Simulation summary

Within HSE12s, tetragonal Nb8Au in I4/mmm (biaxially strained by +2% in the (001) plane, cell otherwise fixed) is found to have a density of states within about 0.2 eV of the Fermi energy of 0.781 states/eV per atom, a strain-induced change in total energy of 17.75 meV per atom and an average of the two in-plane principal stresses (tension taken as positive) of 7.640 GPa.